First-principles data

Compound & Space group & Method & RPA heat of formation per unit volume [kJ/cm³] \\
\hline
Zr$_2$Rh$_6$B & Fm$\bar{3}$m & derived from r2SCAN and from the RPA on formation and cohesion (on r2SCAN's orbitals) & 9.44 \\